DFT results

When CaLa3Pt2 in Pmc21 is calculated with PET-OMat-S (machine-learned potential), the lowest q = 0 optical phonon frequency ν_opt (minus sign if imaginary) is 29.02 cm⁻¹.
When InGaB2As4 in P1 is calculated with SevenNet-0 (machine-learned potential), the lowest q = 0 optical phonon frequency ν_opt (minus sign if imaginary) is 40.93 cm⁻¹.
We ran MACE-MPA-0 (machine-learned potential) on TaNi4Ga in C2/m and found that its lowest q = 0 optical phonon frequency ν_opt (minus sign if imaginary) is -32.85 cm⁻¹.
We ran DFT-PBEsol on MgHf4Zn in P4/mmm and found that its lowest q = 0 optical phonon frequency ν_opt (minus sign if imaginary) is 59.67 cm⁻¹.
We ran DFT-PBEsol on CaLa4N4 in I4/m and found that its lowest q = 0 optical phonon frequency ν_opt (minus sign if imaginary) is 90.98 cm⁻¹.
When SrMg3SnN4 in Cm is calculated with PET-OMAD-S (machine-learned potential), the lowest q = 0 optical phonon frequency ν_opt (minus sign if imaginary) is 46.63 cm⁻¹.
When CrCo4 in I4/m is calculated with DFT-PBEsol (remark: doubtful), the lowest q = 0 optical phonon frequency ν_opt (minus sign if imaginary) is 203.1 cm⁻¹.
We ran PET-MAD-S 1.6 (machine-learned potential) on CdZn3S2Te2 in P3m1 and found that its lowest q = 0 optical phonon frequency ν_opt (minus sign if imaginary) is 36.20 cm⁻¹.
When GaAl2PSb2 in Cm is calculated with PET-OMAD-S+D3(BJ) (machine-learned potential), the lowest q = 0 optical phonon frequency ν_opt (minus sign if imaginary) is 56.87 cm⁻¹.
We ran DFT-PBEsol on YMnNiGe2 in I-4m2 and found that its lowest q = 0 optical phonon frequency ν_opt (minus sign if imaginary) is 94.95 cm⁻¹.
We ran Stillinger-Weber (force field) on Hg3SSe2 in Cmc21 and found that its lowest q = 0 optical phonon frequency ν_opt (minus sign if imaginary) is 48.13 cm⁻¹.
We ran PET-MAD-S 1.6 (machine-learned potential) on Mg3Bi2 in R-3c and found that its lowest q = 0 optical phonon frequency ν_opt (minus sign if imaginary) is 41.41 cm⁻¹.
We ran DFT-PBEsol on La5PAs4 in Immm and found that its lowest q = 0 optical phonon frequency ν_opt (minus sign if imaginary) is 63.12 cm⁻¹.
We ran DFT-PBEsol on ScSeS in C2/m and found that its lowest q = 0 optical phonon frequency ν_opt (minus sign if imaginary) is 57.26 cm⁻¹.
We ran PET-OMat-S (machine-learned potential) on MgCdZn2Te4 in R3m and found that its lowest q = 0 optical phonon frequency ν_opt (minus sign if imaginary) is 26.61 cm⁻¹.
When AuCu2Zn in Pmm2 is calculated with MACE-MPA-0 (machine-learned potential), the lowest q = 0 optical phonon frequency ν_opt (minus sign if imaginary) is 83.30 cm⁻¹.
We ran MACE-MPA-0 (machine-learned potential) on Pd8Si2S in C2/m (remark: doubtful: it relaxed to a cell whose proportions differ from the given one's by over 8%) and found that its lowest q = 0 optical phonon frequency ν_opt (minus sign if imaginary) is 50.20 cm⁻¹.
We ran DFT-PBEsol on Y2Ni2Cu3 in C2/m and found that its lowest q = 0 optical phonon frequency ν_opt (minus sign if imaginary) is 81.09 cm⁻¹.
We ran PET-MAD-S 1.6 (machine-learned potential) on PtBiS in P213 and found that its lowest q = 0 optical phonon frequency ν_opt (minus sign if imaginary) is 51.99 cm⁻¹.
When Co3Pd in Pm-3m is calculated with MACE-MPA-0 (machine-learned potential), the lowest q = 0 optical phonon frequency ν_opt (minus sign if imaginary) is 92.26 cm⁻¹.
When MnCo2Ga8 in Cmmm is calculated with PET-OMat-S (machine-learned potential), the lowest q = 0 optical phonon frequency ν_opt (minus sign if imaginary) is 61.80 cm⁻¹.
We ran DFT-PBEsol on TaWN in P31m and found that its lowest q = 0 optical phonon frequency ν_opt (minus sign if imaginary) is 107.1 cm⁻¹.
When TiMo8 in C2/m is calculated with EAM (force field), the lowest q = 0 optical phonon frequency ν_opt (minus sign if imaginary) is 164.1 cm⁻¹.
When Mg5Rh4Pt in P4/mmm is calculated with DFT-PBEsol, the lowest q = 0 optical phonon frequency ν_opt (minus sign if imaginary) is 63.14 cm⁻¹.